DFT results

Task: estimate the r2SCAN meta-GGA result for Pd3Ag2Al (#65).
Answer: d_NN(Pd–Al) 2.60 Å and d_NN(Pd–Ag) 2.67 Å

Q: What does r2SCAN meta-GGA give for Ca2YHfAs4 (#10)?
A: The d_NN(Hf–As) is 2.74 Å, the d_NN(Y–As) is 2.86 Å and the d_NN(Ca–As) is 2.93 Å.

Q: What does r2SCAN meta-GGA give for Y2PdAuGa4 (#38)?
A: The shortest Ga–Ga bond length is 2.54 Å, the d_NN(Pd–Ga) is 2.64 Å, the d_NN(Au–Ga) is 2.69 Å, the d_NN(Y–Pd) is 2.95 Å and the d_NN(Y–Au) is 2.98 Å.

Task: estimate the r2SCAN+U result for KLiPuBr6 (#163).
Answer: d_NN(Li–Br) 2.76 Å, d_NN(Pu–Br) 2.77 Å and d_NN(K–Br) 3.29 Å

Task: estimate the r2SCAN meta-GGA result for VCr2Ge (P42/mmc).
Answer: shortest Cr–Cr bond length 2.33 Å, shortest V–V bond length 2.33 Å and d_NN(Cr–Ge) 2.61 Å

Task: estimate the r2SCAN+rVV10 result for K5HCl4 (#71).
Answer: d_NN(K–H) 2.93 Å and d_NN(K–Cl) 3.06 Å

Task: estimate the r2SCAN meta-GGA result for PtP2 (#58).
Answer: shortest P–P bond length 2.19 Å and d_NN(Pt–P) 2.38 Å

Q: What does r2SCAN+rVV10 give for LaIn3Bi2 (C2/c)?
A: The shortest In–In bond length is 3.01 Å, the d_NN(In–Bi) is 3.03 Å and the d_NN(La–In) is 3.36 Å.

Q: What does r2SCAN meta-GGA give for Cu2GaSe2S (#9)?
A: The d_NN(Cu–S) is 2.28 Å, the d_NN(Ga–S) is 2.33 Å and the d_NN(Cu–Se) is 2.37 Å.

Task: estimate the r2SCAN meta-GGA result for HfZrGe (#139).
Answer: shortest Hf–Hf bond length 2.78 Å and d_NN(Zr–Ge) 2.81 Å

Q: What does r2SCAN meta-GGA give for LaPtGe (#187)?
A: The d_NN(Pt–Ge) is 2.51 Å, the d_NN(La–Ge) is 3.22 Å and the d_NN(La–Pt) is 3.24 Å.

Q: What does r2SCAN meta-GGA give for Fe6Ni5Ga (#71)?
A: The shortest Fe–Fe bond length is 2.48 Å, the d_NN(Ni–Ga) is 2.48 Å, the d_NN(Fe–Ni) is 2.49 Å and the shortest Ni–Ni bond length is 2.49 Å.